## HfRhSi, (100) surface slab, thickness ≈ 13 Å
MS-PBEl results
electronic DOS in a window of about ±0.2 eV centered on the Fermi energy: 0.619 states/eV per atom

## TaWMoSe6 (space group No. 8), 2D sheet, 2 monolayers
rVV10 results
electronic DOS in a window of about ±0.2 eV centered on the Fermi energy: 0.471 states/eV per atom

## (11-20) Rh3NiAl6 surface (space group No. 156), 4.1 Å slab
WC results
electronic DOS in a window of about ±0.2 eV centered on the Fermi energy: 0.720 states/eV per atom

## (100) SrAg2Zn2 surface (space group No. 129), 6.7 Å slab
DFT-r2SCAN results
electronic DOS in a window of about ±0.2 eV centered on the Fermi energy: 0.395 states/eV per atom

## CaNiSb2 (space group P4/nmm), (100) surface, 8.6 Å film
DFT-r2SCAN results
remark: doubtful
electronic DOS in a window of about ±0.2 eV centered on the Fermi energy: 0.331 states/eV per atom

## (10-10) Sc2GeS surface (space group No. 166), 4.3 Å slab
DFT-HSE06 results
electronic DOS in a window of about ±0.2 eV centered on the Fermi energy: 0.259 states/eV per atom

## Mg2IrZn2 (space group No. 15)
rMS-RPBEl results
electronic DOS in a window of about ±0.2 eV centered on the Fermi energy: 0.372 states/eV per atom

## MgYAuAg, (110) surface slab, ~7 Å thick, outermost Ag replaced by Cu
DFT-PBEsol results
electronic DOS in a window of about ±0.2 eV centered on the Fermi energy: 0.600 states/eV per atom